DFT results

Sb in contact with Ge(110); r2SCAN with HSE06 band edges; electron barrier: 0.509 eV; hole barrier: 0.144 eV
Pa2SnO2 in I4/mmm; r²SCAN; volume: 19 Å³ per atom